Computed values

## calcium sulfate (100) with a bismuth oxytelluride (101) overlayer
r²SCAN+rVV10 results
work of separation: 0.268 J/m²
shortest distance across: 2.96 Å
interface dipole: -0.132 eV